Simulation summary

[DFT-PBEsol] orthorhombic ZrTiNbN3 (Imm2, orthorhombic), (010) surface plane, 8.8 Å film: mean nearest-neighbour distance = 2.121 Å, slab thickness between the outermost nuclei = 6.748 Å, closest atom–atom distance = 2.061 Å
[DFT-PBE] orthorhombic ordered Hf0.5Ti0.5Si2 (Amm2, orthorhombic), (010) surface plane, 3.6 Å film: mean nearest-neighbour distance = 2.440 Å, slab thickness between the outermost nuclei = 4.668 Å, closest atom–atom distance = 2.349 Å
[DFT-PBEsol] fluorite-type platinum dialuminide, (111) surface plane, 13.6 Å film: mean nearest-neighbour distance = 2.519 Å, slab thickness between the outermost nuclei = 11.39 Å, closest atom–atom distance = 2.484 Å
[DFT-r2SCAN] orthorhombic Cd3SeTe2 (Imm2, orthorhombic), (010) surface plane, 20.2 Å film: mean nearest-neighbour distance = 2.712 Å, slab thickness between the outermost nuclei = 18.61 Å, closest atom–atom distance = 2.616 Å
[DFT-PBE] NaTl-type NaIn, (001) surface plane, 5.6 Å film: mean nearest-neighbour distance = 3.255 Å, slab thickness between the outermost nuclei = 4.398 Å, closest atom–atom distance = 3.166 Å
[DFT-PBE] rock-salt SnTe (Fm-3m), (110) surface, 11.3 Å film: mean nearest-neighbour distance = 3.087 Å, slab thickness between the outermost nuclei = 8.924 Å, closest atom–atom distance = 3.038 Å
[DFT-PBE] TaAl (R-3m), (10-10) surface, 4.2 Å film: mean nearest-neighbour distance = 2.700 Å, slab thickness between the outermost nuclei = 2.520 Å, closest atom–atom distance = 2.614 Å
[DFT-PBE] orthorhombic ordered Sc0.5Ga0.5N (Pmmn, orthorhombic), (010) surface plane, 4.5 Å film: mean nearest-neighbour distance = 2.143 Å, slab thickness between the outermost nuclei = 2.306 Å, closest atom–atom distance = 2.125 Å
[PBE+D3(BJ)] Al2SeS (P63mc), sheet, 2 layers: mean nearest-neighbour distance = 2.383 Å, vertical distance between the top and bottom atoms = 12.84 Å, avg. interlayer spacing = 8.027 Å
[DFT-PBEsol] epsilon-Ag3Sn (Pmmn), (100) surface, 7.2 Å film: mean nearest-neighbour distance = 2.913 Å, slab thickness between the outermost nuclei = 5.047 Å, closest atom–atom distance = 2.850 Å
[DFT-PBEsol] HfZrO4 (P21), (100) surface, 10.1 Å film: mean nearest-neighbour distance = 2.027 Å, slab thickness between the outermost nuclei = 9.241 Å, closest atom–atom distance = 1.939 Å
[PBE+D3(BJ)] monoclinic ZrVSe2Te2 (Pm, monoclinic), 2D form, 1 layer: mean nearest-neighbour distance = 2.625 Å, vertical distance between the top and bottom atoms = 3.476 Å, a-axis lattice constant = 3.646 Å, lattice parameter b = 6.299 Å
[rev-vdW-DF2] monoclinic ordered WSe1.5Te0.5 (C2/m, monoclinic), 2D form, 2 layers: mean nearest-neighbour distance = 2.575 Å, vertical distance between the top and bottom atoms = 10.29 Å, avg. interlayer spacing = 6.570 Å
[DFT-PBE] trigonal Ta2Nb2CN3 (P3m1, trigonal), (11-20) surface plane, 4.5 Å film: mean nearest-neighbour distance = 2.101 Å, slab thickness between the outermost nuclei = 2.841 Å, closest atom–atom distance = 2.033 Å
[rev-vdW-DF2] rhombohedral PbSnSe2Te (R3m, rhombohedral), 2D form, 1 layer: mean nearest-neighbour distance = 2.843 Å, vertical distance between the top and bottom atoms = 7.602 Å, a-axis lattice constant = 4.079 Å
[DFT-PBE] tetragonal NaYBi (I4/mmm, tetragonal), (100) surface plane, 4.5 Å film: mean nearest-neighbour distance = 3.195 Å, slab thickness between the outermost nuclei = 2.978 Å, closest atom–atom distance = 3.042 Å